With r2SCAN, we obtain for Rb4HFBr2 in P2/m a mean F-site bond distance (CN = 6) of 2.972 Å.